Simulation summary

TiO2 in P42/mnm, rutile-type structure, in tension along [100], other stresses relaxed by PBEsol (remark: past the first instability in r2SCAN) => true stress at 17.5% elongation 26.3 GPa, true stress at 20% elongation 28.7 GPa, true stress at 22.5% elongation 30.6 GPa, true stress at 25% elongation 31.6 GPa, true stress at 27.5% elongation 32.3 GPa, true stress at 30% elongation 32.2 GPa
CoAl in Pm3̄m, under a constant hydrostatic pressure of 4 GPa, in tension along [100], other stresses relaxed, stress and strain counted from the hydrostatic state by r2SCAN (remark: run without spin, though a magnetic state lies lower at the highest stress; past the first instability in r2SCAN) => transverse strain along [010] at 27.5% tensile strain -7.7 %, transverse strain along [010] at 30% tensile strain -8.3 %, transverse strain along [010] at 32.5% tensile strain -8.7 %, transverse strain along [010] at 35% tensile strain -9.1 %, transverse strain along [010] at 37.5% tensile strain -9.5 %, transverse strain along [010] at 40% tensile strain -9.8 %
HfZrO4 in Pc, Sr on Hf's site next to a vacancy of O, an ordered alloy, in its lowest form at each charge by r2SCAN (remark: not checked against measurements) => minimum principal component of the elastic dipole tensor for q = 0 (positive = expansive) 9.4 eV, intermediate eigenvalue of the elastic dipole tensor in charge state 0 (positive for lattice expansion) 11.6 eV, maximum eigenvalue of the elastic dipole tensor P_ij for q = 0 (positive = expansive) 16.0 eV
gaseous PdCl2(cod), name: dichloro(1,5-cyclooctadiene)palladium by G0W0@ωB97X-D3(BJ)//ωB97X-D3(BJ) (remark: not checked against measurements) => vertical ionization energy from occupied level 1 (counted from the HOMO, degenerate levels as one) 9.3 eV, vertical ionization energy from occupied level 2 (counted from the HOMO, degenerate levels as one) 9.3 eV, vertical ionization energy from occupied level 3 (counted from the HOMO, degenerate levels as one) 9.7 eV, vertical ionization energy from occupied level 4 (counted from the HOMO, degenerate levels as one) 10.0 eV, vertical ionization energy from occupied level 5 (counted from the HOMO, degenerate levels as one) 10.5 eV, vertical ionization energy from occupied level 6 (counted from the HOMO, degenerate levels as one) 10.7 eV
the gas-phase protolysis Al(CH3CH(CH3)O)(CH3)2 + CH3CH2OH → Al(CH3CH2O)(CH3)2 + CH3CH(CH3)OH by PBE0-D3(BJ)//ωB97X-D3(BJ) => ΔH of reaction at 298 K 0.3 kJ mol⁻¹
aqueous reaction Si(NHSiH₃)₂(NH₂)-NH₂ + H₃PO₄ + H₃O⁺ (Si–N cleavage, silicon nitride cluster model), 3 further explicit waters, etchant at 1 mol/L, its parts already together, associative path by r2SCAN-D4/SMD//B3LYP-D4 (remark: this method missed its lab check) => Gibbs free energy of the reactant complex relative to the separated reactants at 25 °C -21.4 kJ mol⁻¹, free energy of the Si–O bond-forming transition state TS1 relative to the isolated reactants at 25 °C -7.1 kJ mol⁻¹, G(adduct intermediate) − G(separated reactants) at 25 °C -83.7 kJ mol⁻¹, Gibbs energy of the Si–N cleavage transition state (TS2) at 25 °C measured from the reactants at infinite separation -57.2 kJ mol⁻¹, ΔG of the product complex vs. separated reactants (25 °C) -114.5 kJ mol⁻¹
amorphous InGaZnO4 with 6.9 OH per nm², band of the antisymmetric W-F stretch of F bonded to W (mixed with the W-O stretch of OH bonded to Ga and W; the lower in wavenumber of 2 such; one mode per cell) at the reacting site before the step O-WF5* + H2O → O-WF4(OH)* + HF (earlier: WF6 binds at O-H and loses F as HF), 1.2 nm² cell by rev-vdW-DF2 (remark: such values missed their lab check in r2SCAN+rVV10; one small patch, and a learned potential made the glass; less sure, as it couples to atoms that were held) => harmonic normal-mode frequency 519 1/cm
wurtzite Al0.75Sc0.25N with compensating vacancies on 2.08% of the cation sites and compensating vacancies on 2.08% of the N sites, stress-free, one quasi-random Al35Sc12N47 cell, lowest unconstrained path found for polarization reversal in 48 formula units by LDA (remark: not checked against measurements) => switching barrier E_b 53.6 meV per formula unit